Sn3GeS2Se6 in P3m1, trigonal was studied in DFT-LDA, where its cell volume per atom equals 23 Å³ per atom.
Ba2AsPS6 in R3, rhombohedral was studied in r2SCAN+D3(BJ), where its cell volume per atom equals 26 Å³ per atom.